First-principles data

compound	case	method	remark	result
beta-gallium sesquioxide	bromine incorporated on the oxygen sublattice, Wyckoff position 4i, 3-fold coordinated by Ga, average bond length 1.91 Å	r2SCAN with HSE06 band edges	the carriers may be the host's own; a charge may not be stable; this method missed its lab check on levels	zero-phonon energy for electron capture at a centre of charge +2 3.74 eV; Franck-Condon shift dFC for capture of an electron by a center of charge +2 0.71 eV; avg. phonon energy (e⁻ capture at q = +2) 41 meV; lower bound on the HR factor for electron capture at charge +2 17.5; classical ΔEb for nonradiative electron capture at charge +2 3.20 eV; emission bandwidth at 300 K for electron capture by a center of charge +2 0.50 eV
bixbyite diindium trioxide	potassium incorporated on the indium sublattice, 8a site, CN = 6 (O), d_avg = 2.18 Å	r2SCAN with HSE06 band edges + a polaron self-interaction correction	-	zero-phonon energy for electron capture at a centre of charge -1 1.14 eV; Franck-Condon shift dFC for capture of an electron by a center of charge -1 0.87 eV; avg. phonon energy (e⁻ capture at q = -1) 47 meV; lower bound on the HR factor for electron capture at charge -1 18.4; classical ΔEb for nonradiative electron capture at charge -1 0.02 eV